PBE predicts that the Ni-Al compound NiAl7 [I4/mmm, tetragonal] (biaxial ε∥ = +3.6%, (001) plane) has a density of states within about 0.2 eV of the Fermi level of 0.341 states/eV per atom. PBEsol predicts that gallium indium oxide (GaInO3) [R32, rhombohedral] (uniaxial [0001] strain of -1.5%) (remark: doubtful) has a hole mass (harmonic mean over directions) of 2.572 m_e.